Computed values

formula, case, method, remark, Q_Bader of Si (ground state) [e], "net Bader charge of the core-ionized silicon atom, core-hole charge included [e]"
"dried amorphous SiO2, with strained, exposed Si and 1.4 free OH per nm²", "surface Si atom (bonded to 3 O, and to Cl of the adsorbate; 1.5 Å below the adsorbate-free surface's top heavy atom) beside reacted BCl3 (split into BCl2 (on O) and Cl (on Si)), coverage 0.69 per nm²", r2SCAN on r2SCAN+rVV10 geometries, "one small patch, and a learned potential made the glass; the surface is metastable, as it has a lower form; other products may be lower", 3.17, 3.25
"H/Si(100)-(2×1) (1 ML, one H per dimer atom)", "surface Si atom (bonded to 3 Si, and to Si of the adsorbate; level with the adsorbate-free surface's top heavy atom) beside the adsorbed product of the step Si-H* + SiH2I2 → Si-SiH2I* + HI, adsorbed at an areal density of 0.85/nm²", r2SCAN on r2SCAN+rVV10 geometries, the product may have lower forms, -0.02, -1.50